1. H-covered Si(001)-2×1 with rebonded SB steps, reaction Si2H6(g) + H* → SiH3* + SiH4(g) (exchange with a surface group; the molecule's Si atom gives one of its own H atoms to the leaving group, and takes the surface's) at a surface Si atom that is rebonded to a step, 4.73 nm² cell: r2SCAN+rVV10 formed Si-Si bond length in the final state (FS) 2.34 Å, Si–H distance for the bond formed in the reaction, in the product 1.49 Å